Calculations on the reaction Si-Si + HF → Si-F + H-Si of one molecule with one Si-Si bond in Si44O66 model of amorphous SiOₓ with x = 1.5 (at one 2.33 Å bond picked as typical, with the attacked Si bonded to 1 O and 3 Si, and the leaving Si to 3 O and 1 Si at angles of 105°, 110° and 115° to the bond, before the molecule comes) with r2SCAN+rVV10 (remark: the glass is a bond-switching model) yield an attacked-Si Bader charge of 1.00 e and a net Bader charge on the departing Si of 2.25 e. With r2SCAN+rVV10, we obtain for the reaction BuSH → SBu* + H* (by S-H scission, opening one of the surface's Si-Si bonds; BuSH = butanethiol) on Cl-terminated Si(100)-(2×1), one Cl per surface dimer atom (1.18 nm² surface unit cell) (remark: not checked against measurements) a final-state energy with products adsorbed, relative to reactants at infinite separation of 0.02 eV.